Calculated properties

[DFT-PBEsol] hafnium vanadium nitride HfV₂N₃ in I4/mmm, no. 139: density = 9.219 g/cm^3, avg. NN distance r_NN = 2.010 Å, a-axis length = 3.009 Å, cell parameter along the c axis = 12.83 Å, average distance from the V site to its 6 nearest neighbors = 2.131 Å